Calculated properties

Crystal	Case	Functional	Remark	Solute binding energy relative to a substitutional site in bulk RhAl, negative if bound [eV]
Co substituting for Rh at the Σ5 (310)[001] symmetric tilt grain boundary in RhAl with the CsCl structure	replacing Rh at the most open boundary site, coverage of one solute atom per 0.84 nm²	r²SCAN	not checked against measurements	0.34
P substituting for Al at the coincidence interface of RhAl(110) with O-terminated α-quartz SiO2(0001)	substituting for Al 0.8 Å from the interface plane, one solute atom per 1.25 nm², matched at 10:6 surface cells, rotated by 0°, SiO2 strained by 0.9% and -1.1%	r²SCAN	not checked against measurements; an idealized interface, with no sites tried inside the SiO2; the partner has distorted	-1.80